Calculated properties

PBEsol+D3 predicts that a sheet of Ga2TeSe (R3m) (1 layer) (remark: doubtful) has an electron affinity of 3.8 eV.
As measured, GaAs (cubic, F-43m) has an electron affinity of 4.07 eV. DFT (PBEsol) predicts that wurtzite GaAs(11-20) surface (d_slab = 6.0 Å) has an electron affinity of 4.5 eV.